Formula, Space group, Functional, Result
Sr2NbO4, I4/mmm, r²SCAN, "spin polarization of the current (negative for minority spin) 0.00 %; ωp,min over all directions 0.30 eV; maximum plasma frequency over all directions 3.60 eV; resistivity scaling figure of merit ρ0 × λ 28.3 10⁻¹⁶ Ω m²; resistivity–mean free path product along the most favorable axis 18.9 10⁻¹⁶ Ω m²; vF (rms) 4.60 10⁵ m/s"
HgNSr2, "Cmcm, No. 63", r²SCAN, "spin polarization of the current (negative for minority spin) 0.00 %; ωp,min over all directions 1.13 eV; maximum plasma frequency over all directions 3.37 eV; resistivity scaling figure of merit ρ0 × λ 31.1 10⁻¹⁶ Ω m²; resistivity–mean free path product along the most favorable axis 22.1 10⁻¹⁶ Ω m²; resistivity–mean free path product along the least favorable axis 113.8 10⁻¹⁶ Ω m²"
S8Sn4Tl, "C2/m, No. 12", r²SCAN+rVV10, "spin polarization of the current (negative for minority spin) 0.00 %; vF (rms) 4.86 10⁵ m/s; ωp,min over all directions 0.66 eV; resistivity scaling figure of merit ρ0 × λ 46.4 10⁻¹⁶ Ω m²; resistivity–mean free path product along the most favorable axis 31.7 10⁻¹⁶ Ω m²; resistivity–mean free path product along the least favorable axis 534.0 10⁻¹⁶ Ω m²"
BaPt, "P63/mmc, No. 194", r²SCAN, "spin polarization of the current (negative for minority spin) 0.00 %; ωp,min over all directions 2.23 eV; maximum plasma frequency over all directions 2.61 eV; resistivity scaling figure of merit ρ0 × λ 50.1 10⁻¹⁶ Ω m²; resistivity–mean free path product along the most favorable axis 47.8 10⁻¹⁶ Ω m²; resistivity–mean free path product along the least favorable axis 51.3 10⁻¹⁶ Ω m²"
Pd3Bi2S2, C2/m, r²SCAN+rVV10, "spin polarization of the current (negative for minority spin) 0.00 %; vF (rms) 6.01 10⁵ m/s; ωp,min over all directions 2.88 eV; resistivity scaling figure of merit ρ0 × λ 24.9 10⁻¹⁶ Ω m²; resistivity–mean free path product along the most favorable axis 19.2 10⁻¹⁶ Ω m²; resistivity–mean free path product along the least favorable axis 37.5 10⁻¹⁶ Ω m²"
In2PtSr, "Cmcm, No. 63", r²SCAN, "spin polarization of the current (negative for minority spin) 0.00 %; ωp,min over all directions 3.39 eV; maximum plasma frequency over all directions 4.89 eV; resistivity scaling figure of merit ρ0 × λ 19.0 10⁻¹⁶ Ω m²; resistivity–mean free path product along the most favorable axis 14.9 10⁻¹⁶ Ω m²; resistivity–mean free path product along the least favorable axis 26.6 10⁻¹⁶ Ω m²"
AgHf4Pd, "P4/mmm, No. 123", r²SCAN, "spin polarization of the current (negative for minority spin) 0.00 %; ωp,min over all directions 2.80 eV; maximum plasma frequency over all directions 4.10 eV; resistivity scaling figure of merit ρ0 × λ 17.9 10⁻¹⁶ Ω m²; resistivity–mean free path product along the most favorable axis 14.2 10⁻¹⁶ Ω m²; resistivity–mean free path product along the least favorable axis 36.9 10⁻¹⁶ Ω m²"
LiS4Ti2, "C2/m, No. 12", r²SCAN+rVV10, "spin polarization of the current (negative for minority spin) 0.00 %; vF (rms) 3.80 10⁵ m/s; ωp,min over all directions 1.16 eV; resistivity scaling figure of merit ρ0 × λ 21.3 10⁻¹⁶ Ω m²; resistivity–mean free path product along the most favorable axis 13.8 10⁻¹⁶ Ω m²; resistivity–mean free path product along the least favorable axis 134.4 10⁻¹⁶ Ω m²"
Cu2LiSi, "Fm-3m, No. 225", r²SCAN, "spin polarization of the current (negative for minority spin) 0.00 %; ωp,min over all directions 7.78 eV; maximum plasma frequency over all directions 7.78 eV; resistivity scaling figure of merit ρ0 × λ 9.1 10⁻¹⁶ Ω m²; resistivity–mean free path product along the most favorable axis 9.1 10⁻¹⁶ Ω m²; resistivity–mean free path product along the least favorable axis 9.1 10⁻¹⁶ Ω m²"
Co8Ge, I4/mmm, r²SCAN, "spin polarization of the current (negative for minority spin) 69 %; ωp,min over all directions 4.75 eV; maximum plasma frequency over all directions 5.73 eV; resistivity scaling figure of merit ρ0 × λ 11.0 10⁻¹⁶ Ω m²; resistivity–mean free path product along the most favorable axis 7.4 10⁻¹⁶ Ω m²; resistivity–mean free path product along the least favorable axis 14.7 10⁻¹⁶ Ω m²"
Al3Ge3Y, "R-3, No. 148", r²SCAN, "spin polarization of the current (negative for minority spin) 0.00 %; ωp,min over all directions 1.40 eV; maximum plasma frequency over all directions 1.72 eV; resistivity scaling figure of merit ρ0 × λ 86.8 10⁻¹⁶ Ω m²; resistivity–mean free path product along the most favorable axis 76.2 10⁻¹⁶ Ω m²; resistivity–mean free path product along the least favorable axis 120.1 10⁻¹⁶ Ω m²"
AlN4Ti3, "Pm-3m, No. 221", r²SCAN, "spin polarization of the current (negative for minority spin) 0.00 %; ωp,min over all directions 6.63 eV; maximum plasma frequency over all directions 6.63 eV; resistivity scaling figure of merit ρ0 × λ 7.6 10⁻¹⁶ Ω m²; resistivity–mean free path product along the most favorable axis 7.6 10⁻¹⁶ Ω m²; resistivity–mean free path product along the least favorable axis 7.6 10⁻¹⁶ Ω m²"
GeZr, "Pm-3m, No. 221", r²SCAN, "spin polarization of the current (negative for minority spin) 0.00 %; ωp,min over all directions 5.49 eV; maximum plasma frequency over all directions 5.49 eV; resistivity scaling figure of merit ρ0 × λ 7.3 10⁻¹⁶ Ω m²; resistivity–mean free path product along the most favorable axis 7.3 10⁻¹⁶ Ω m²; resistivity–mean free path product along the least favorable axis 7.3 10⁻¹⁶ Ω m²"
Al4Ba, "I4/mmm, No. 139", r²SCAN, "spin polarization of the current (negative for minority spin) 0.00 %; ωp,min over all directions 2.25 eV; maximum plasma frequency over all directions 4.43 eV; resistivity scaling figure of merit ρ0 × λ 26.6 10⁻¹⁶ Ω m²; resistivity–mean free path product along the most favorable axis 20.7 10⁻¹⁶ Ω m²; resistivity–mean free path product along the least favorable axis 62.6 10⁻¹⁶ Ω m²"
Nb3P2, "P4/m, No. 83", r²SCAN+rVV10, "spin polarization of the current (negative for minority spin) 0.00 %; vF (rms) 3.22 10⁵ m/s; ωp,min over all directions 2.52 eV; resistivity scaling figure of merit ρ0 × λ 22.1 10⁻¹⁶ Ω m²; resistivity–mean free path product along the most favorable axis 21.6 10⁻¹⁶ Ω m²; resistivity–mean free path product along the least favorable axis 23.3 10⁻¹⁶ Ω m²"
InPb4Te5, "I4/mmm, No. 139", r²SCAN+rVV10, "spin polarization of the current (negative for minority spin) 0.00 %; vF (rms) 6.85 10⁵ m/s; ωp,min over all directions 1.29 eV; resistivity scaling figure of merit ρ0 × λ 75.7 10⁻¹⁶ Ω m²; resistivity–mean free path product along the most favorable axis 57.6 10⁻¹⁶ Ω m²; resistivity–mean free path product along the least favorable axis 203.2 10⁻¹⁶ Ω m²"
Al2GaTi, "I4/mmm, No. 139", r²SCAN, "spin polarization of the current (negative for minority spin) 0.00 %; ωp,min over all directions 4.20 eV; maximum plasma frequency over all directions 4.82 eV; resistivity scaling figure of merit ρ0 × λ 14.1 10⁻¹⁶ Ω m²; resistivity–mean free path product along the most favorable axis 13.5 10⁻¹⁶ Ω m²; resistivity–mean free path product along the least favorable axis 15.6 10⁻¹⁶ Ω m²"
ThSi2-type BaGe2, I41/amd, r²SCAN, "spin polarization of the current (negative for minority spin) 0.00 %; ωp,min over all directions 2.28 eV; maximum plasma frequency over all directions 2.94 eV; resistivity scaling figure of merit ρ0 × λ 32.3 10⁻¹⁶ Ω m²; resistivity–mean free path product along the most favorable axis 28.4 10⁻¹⁶ Ω m²; resistivity–mean free path product along the least favorable axis 44.5 10⁻¹⁶ Ω m²"
Ag6BaGe2, "P4/mmm, No. 123", r²SCAN+rVV10, "spin polarization of the current (negative for minority spin) 0.00 %; vF (rms) 8.39 10⁵ m/s; ωp,min over all directions 4.97 eV; resistivity scaling figure of merit ρ0 × λ 16.5 10⁻¹⁶ Ω m²; resistivity–mean free path product along the most favorable axis 16.2 10⁻¹⁶ Ω m²; resistivity–mean free path product along the least favorable axis 16.7 10⁻¹⁶ Ω m²"
BSbSc3, "Pm-3m, No. 221", r²SCAN, "spin polarization of the current (negative for minority spin) 0.00 %; ωp,min over all directions 3.01 eV; maximum plasma frequency over all directions 3.01 eV; resistivity scaling figure of merit ρ0 × λ 20.4 10⁻¹⁶ Ω m²; resistivity–mean free path product along the most favorable axis 20.4 10⁻¹⁶ Ω m²; resistivity–mean free path product along the least favorable axis 20.4 10⁻¹⁶ Ω m²"
Al10CaIr2, "Cmcm, No. 63", r²SCAN, "spin polarization of the current (negative for minority spin) 0.00 %; ωp,min over all directions 2.35 eV; maximum plasma frequency over all directions 2.77 eV; resistivity scaling figure of merit ρ0 × λ 41.7 10⁻¹⁶ Ω m²; resistivity–mean free path product along the most favorable axis 37.4 10⁻¹⁶ Ω m²; resistivity–mean free path product along the least favorable axis 45.0 10⁻¹⁶ Ω m²"
β-Nb2N, P-31m, r²SCAN, "spin polarization of the current (negative for minority spin) 0.00 %; ωp,min over all directions 3.55 eV; maximum plasma frequency over all directions 4.48 eV; resistivity scaling figure of merit ρ0 × λ 15.2 10⁻¹⁶ Ω m²; resistivity–mean free path product along the most favorable axis 11.8 10⁻¹⁶ Ω m²; resistivity–mean free path product along the least favorable axis 17.7 10⁻¹⁶ Ω m²"
Ag2AlPd2, "I4/mmm, No. 139", r²SCAN, "spin polarization of the current (negative for minority spin) 0.00 %; ωp,min over all directions 6.22 eV; maximum plasma frequency over all directions 7.58 eV; resistivity scaling figure of merit ρ0 × λ 12.8 10⁻¹⁶ Ω m²; resistivity–mean free path product along the most favorable axis 11.0 10⁻¹⁶ Ω m²; resistivity–mean free path product along the least favorable axis 13.9 10⁻¹⁶ Ω m²"
AlSi2Y2, "Immm, No. 71", r²SCAN, "spin polarization of the current (negative for minority spin) 0.00 %; ωp,min over all directions 3.11 eV; maximum plasma frequency over all directions 5.10 eV; resistivity scaling figure of merit ρ0 × λ 17.7 10⁻¹⁶ Ω m²; resistivity–mean free path product along the most favorable axis 11.8 10⁻¹⁶ Ω m²; resistivity–mean free path product along the least favorable axis 26.1 10⁻¹⁶ Ω m²"
WC-type SeZr, "P-6m2, No. 187", r²SCAN, "spin polarization of the current (negative for minority spin) 0.00 %; ωp,min over all directions 0.99 eV; maximum plasma frequency over all directions 1.18 eV; resistivity scaling figure of merit ρ0 × λ 173.5 10⁻¹⁶ Ω m²; resistivity–mean free path product along the most favorable axis 156.1 10⁻¹⁶ Ω m²; resistivity–mean free path product along the least favorable axis 183.8 10⁻¹⁶ Ω m²"
AgSbTe2, "R-3m, No. 166", r²SCAN, "spin polarization of the current (negative for minority spin) 0.00 %; ωp,min over all directions 2.38 eV; maximum plasma frequency over all directions 2.39 eV; resistivity scaling figure of merit ρ0 × λ 47.5 10⁻¹⁶ Ω m²; resistivity–mean free path product along the most favorable axis 47.1 10⁻¹⁶ Ω m²; resistivity–mean free path product along the least favorable axis 48.1 10⁻¹⁶ Ω m²"
K3Sr, "Pm-3m, No. 221", r²SCAN, "spin polarization of the current (negative for minority spin) 0.00 %; ωp,min over all directions 4.06 eV; maximum plasma frequency over all directions 4.06 eV; resistivity scaling figure of merit ρ0 × λ 21.3 10⁻¹⁶ Ω m²; resistivity–mean free path product along the most favorable axis 21.3 10⁻¹⁶ Ω m²; resistivity–mean free path product along the least favorable axis 21.3 10⁻¹⁶ Ω m²"
Al5Ba5Pb, "P-6m2, No. 187", r²SCAN, "spin polarization of the current (negative for minority spin) 0.00 %; ωp,min over all directions 2.07 eV; maximum plasma frequency over all directions 2.36 eV; resistivity scaling figure of merit ρ0 × λ 51.4 10⁻¹⁶ Ω m²; resistivity–mean free path product along the most favorable axis 48.4 10⁻¹⁶ Ω m²; resistivity–mean free path product along the least favorable axis 58.7 10⁻¹⁶ Ω m²"
NbMoB, Cmcm, r²SCAN, "spin polarization of the current (negative for minority spin) 0.00 %; ωp,min over all directions 4.37 eV; maximum plasma frequency over all directions 4.64 eV; resistivity scaling figure of merit ρ0 × λ 13.5 10⁻¹⁶ Ω m²; resistivity–mean free path product along the most favorable axis 13.1 10⁻¹⁶ Ω m²; resistivity–mean free path product along the least favorable axis 14.4 10⁻¹⁶ Ω m²"
S2Sc3Se2, "C2/m, No. 12", r²SCAN, "spin polarization of the current (negative for minority spin) 0.00 %; ωp,min over all directions 2.50 eV; maximum plasma frequency over all directions 3.75 eV; resistivity scaling figure of merit ρ0 × λ 27.3 10⁻¹⁶ Ω m²; resistivity–mean free path product along the most favorable axis 18.5 10⁻¹⁶ Ω m²; resistivity–mean free path product along the least favorable axis 40.7 10⁻¹⁶ Ω m²"
NaO, "Pm-3m, No. 221", r²SCAN, "spin polarization of the current (negative for minority spin) -100 %; ωp,min over all directions 4.82 eV; maximum plasma frequency over all directions 4.82 eV; resistivity scaling figure of merit ρ0 × λ 11.1 10⁻¹⁶ Ω m²; resistivity–mean free path product along the most favorable axis 11.1 10⁻¹⁶ Ω m²; resistivity–mean free path product along the least favorable axis 11.1 10⁻¹⁶ Ω m²"
rock-salt YTe, Fm-3m, r²SCAN+rVV10, "spin polarization of the current (negative for minority spin) 0.00 %; vF (rms) 8.28 10⁵ m/s; ωp,min over all directions 5.93 eV; resistivity scaling figure of merit ρ0 × λ 12.0 10⁻¹⁶ Ω m²; resistivity–mean free path product along the most favorable axis 12.0 10⁻¹⁶ Ω m²; resistivity–mean free path product along the least favorable axis 12.0 10⁻¹⁶ Ω m²"